DFT results

r2SCAN run on InNi2Al [P4/mmm] finished: D(E) averaged from about 0.2 eV below to about 0.2 eV above E_F = 0.442 states/eV per atom, ⟨v_F⟩ = 6.482 10⁵ m/s
HSE12 run on TiTaIrNi5 [Pmm2], -1.5% biaxial strain in the (010) plane finished: D(E) averaged from about 0.2 eV below to about 0.2 eV above E_F = 0.179 states/eV per atom, ΔE vs. the undeformed cell = 7.070 meV per atom, average of the two in-plane principal stresses (tension taken as positive) = -6.504 GPa
PBEsol run on ZnCdTe2 [P-4m2], -3% uniaxial strain along [110] finished: conduction-band effective mass = 0.07 m_0
r2SCAN run on CaCu3SiGe3O12 [R-3] finished: largest atomic spin magnetic moment = 0.685 μ_B
SCAN run on CaInF6 [Fm-3m], +3% biaxial strain in the (001) plane (remark: doubtful: the average over energy may be far from the value at the Fermi level itself, and can even change the other way) finished: D(E) averaged from about 0.2 eV below to about 0.2 eV above E_F = 1.820 states/eV per atom
r2SCAN run on SrCa2Cr3Ni3P6 [F222], at 9 GPa finished: atomic volume = 14.6 Å³/atom
LDA run on TiGaBr6 [R-3] finished: bulk modulus B = 36 GPa
HSE06 run on RbSeO4F [P-1], on the lattice of RbSO4F finished: theoretical minimum direct band gap = 5.219 eV
LDA run on thorium diselenide [P4/nmm] finished: D(E) averaged from about 0.2 eV below to about 0.2 eV above E_F = 0.236 states/eV per atom
PBEsol run on Co3Zn2Pb [P-3m1] finished: atomic volume = 12.9 Å³/atom
HSE06+D3 run on F [Fmmm], at 4 GPa finished: theoretical energy gap = 5.42 eV
MACE-MPA-0 (machine-learned potential) run on RhAgP2O8 [C2/m], +2% biaxial strain in the (001) plane finished: ΔE vs. the undeformed cell = 4.352 meV per atom, average of the two in-plane principal stresses (tension taken as positive) = 2.614 GPa